Computed values

## LaThCo2Ni8 intermetallic (P6/mmm), double counting: fixed, kelvin: 600
PBEsol+DMFT at 600 K with a fixed double counting, paramagnetic results
paramagnet's gap by DMFT: 0.0 eV
mass enhancement by DMFT: 1.70
electronic heat capacity coefficient γ by DMFT, per formula unit: 89.5 mJ/(mol K²)
paramagnet's largest lasting local moment along one axis by DMFT: 0.60 μB
largest instantaneous local moment along one axis by DMFT: 1.51 μB

## NaHg4SbTe3 (R3)
r2SCAN+rVV10 results
bulk modulus: 24 GPa

## uranium rhenium oxide UReO6 (Pc)
r2SCAN+rVV10 results
energy of formation: -2.46 eV per atom

## LuOsPd intermetallic (P1)
DFT-r2SCAN results
volume: 17.7 Å³ per atom

## barium iridium oxide BaIr2O6 (P-31m)
DFT-r2SCAN results
shear modulus: 33 GPa
Young's modulus: 90 GPa

## thallium bismuth telluride Tl2Bi2Te (R-3m)
DFT-r2SCAN results
net moment: 0.00 μB per atom

## Ac2Ni2HfSb2F4 (P-3m1)
DFT-HSE06 results
energy of formation: -2.55 eV per atom

## Zn2O(CN2) (P3m1)
r2SCAN+rVV10 results
energy of formation: -0.61 eV per atom